Calculated properties

1. Cs$_{2}$ICl (I4/mmm): r²SCAN+rVV10 total magnetic moment per atom 0.00 μB/atom
2. GaAs with 42% GaP, doped with 10^19.3 cm⁻³ Zn, grown at 1000 °C with anion share 0.6 and 10^−1 bar of hydrogen, annealed at 475 °C: VASP (PBEsol with hybrid band edges) log10 p (cm^-3) 19.29, E$_{A}$ − E$_{V}$ 0.0319 eV, solute supersaturation Δμ -0.383 eV
3. Ba2H2Te (I4/mmm): DFT-r2SCAN decomposition energy (negative if stable) 0 meV/atom
4. GaAlSb2 (I-42d): the study of doping limits (r²SCAN+rVV10, against HSE06's band edges) p-type doping limit above the VBM -0.67 eV, CBM energy minus n-type Fermi-level pinning energy 0.06 eV
5. (2 1 1)-oriented inverse perovskite InLa$_{3}$N surface: DFT-PBE work function Φ 2.54 eV
6. Ga-doped Ge (10^19.4 cm⁻³) grown at 900 °C: VASP (PBEsol with hybrid band edges) log10 p (cm^-3) 19.40, log10 of the solubility limit in cm⁻³ 20.67, solute supersaturation Δμ -0.760 eV
7. calcite-type InBO3 (R-3c): DFT-r2SCAN electron effective mass for density of states calculations 0.45 m₀, m*$_{e}$ along the lightest axis 0.39 m₀, electron effective mass in the heaviest direction 0.63 m₀, splitting between the lowest and next conduction bands at the conduction band minimum 3.58 eV, m*$_{DOS}$,h 6.53 m₀, m$_{h}$* along the lightest direction 1.39 m₀
8. ZnYCsTe$_{3}$ (Cmcm), $\mathrm{H_{i}}$: the study of a defect (r²SCAN+rVV10, against HSE06's band edges) ΔH$_{f}$ of the defect at E$_{F}$ = E$_{VBM}$ + E$_{g}$/2 in its most favorable growth limit 1.97 eV, H⁺ interstitial formation energy at the valence band edge 1.13 eV
9. 1-micron-thick GeSi with 1E15/cm³ doping: VASP (mBJ) breakdown voltage 30.1 V, electron drift velocity at the onset of breakdown 0.781 10⁷ cm/s, field at which the hole ionization coefficient β equals 10⁴ cm⁻¹ 0.316 MV/cm
10. PaTl$_{3}$S$_{4}$ (I-43m): r²SCAN+rVV10 theoretical density 7.17 g/cm^3, decomposition energy (negative if stable) 209 meV/atom, E$_{coh}$ 4.11 eV atom⁻¹
11. InHgPt$_{2}$ (I4/mmm): DFT-PBE total magnetic moment per atom 0.00 μB/atom
12. thallium(I) iodide (Fm-3m): the study of doping limits (r²SCAN, against HSE06's band edges) p-type doping limit above the VBM -0.52 eV, CBM energy minus n-type Fermi-level pinning energy 0.63 eV, minimum of the electron and hole doping limits -0.52 eV
13. (1 1 1)-oriented Mg$_{2}$Th surface (Fd-3m): DFT-PBE surface energy γ 0.98 J/m²
14. CoAc (Cmcm), no spin: DFT-PBE formation enthalpy 0.02 eV atom⁻¹
15. Sn$_{2}$SiO$_{4}$ (C2/c): r²SCAN+rVV10 total magnetic moment per atom 0.00 μB/atom
16. (2 0 -1)-oriented Sn$_{4}$Cu$_{4}$Lu$_{3}$ surface (C2/m): DFT-r2SCAN non-dissociative NH$_{3}$ adsorption energy with the r2SCAN functional -1.29 eV